Simulation summary

Within r2SCAN+rVV10, an O atom (in C5O5W; bonded to C; 3.6 Å above the adsorbate-free surface's top heavy atom; one of 4 alike) of the adsorbed product of the step W(CO)6 → W(CO)5* + CO on (101)-oriented α-cristobalite SiO₂ with a single-silanol surface concentration of 4.9 × 10¹⁴ cm⁻² (adsorbate coverage of 0.61 per nm²) (remark: the product may have lower forms) is found to have a bond length d(O-C) of 1.15 Å.
An O atom (in C4H9O; bonded to C, and to Zr of the surface; accepting an H bond from O) of reacted tBuOH (split into C4H9O (on Zr) and H (on O)) on bare monoclinic ZrO2(-111) (coverage 0.75 per nm²) was studied in r2SCAN+rVV10 (remark: other products may be lower), where its bond length d(O-C) equals 1.43 Å, its adsorbate–surface O–Zr bond length equals 2.00 Å, its d(H···A) of the H-bond accepted from O equals 1.64 Å and its height h above the top non-H atom of the adsorbate-free slab equals 0.9 Å.